We ran derived from a search for surface states (r²SCAN) on Mg₂CdZnTe₄ (I4̄) (remark: may differ on a face or cut of like energy) and found that its semi-local surface gap normalised to the bulk value, E_g,surf/E_g,bulk is 99 %. We ran derived from a search for surface states (r²SCAN+rVV10) on Sm₃AsS₃ (R3c) (remark: may differ on a face or cut of like energy; 4f levels left out) and found that its semi-local surface gap normalised to the bulk value, E_g,surf/E_g,bulk is 35 %. We ran derived from a search for surface states (r²SCAN) on zinc orthosilicate-III (remark: may differ on a face or cut of like energy) and found that its semi-local surface gap normalised to the bulk value, E_g,surf/E_g,bulk is 89 %. When CuAlTe2 (Pmc21) is calculated with derived from a search for surface states (r²SCAN+rVV10), the semi-local surface gap normalised to the bulk value, E_g,surf/E_g,bulk is 100 %.